Calculated properties

BaCa2NSb (space group P4/mmm) | DFT-PBE (remark: doubtful: the cell and its end members may not have kept one structure) | enthalpy of mixing ΔH_mix from the Pm-3m end members Ca3NSb and Ba3NSb: 84.61 meV atom⁻¹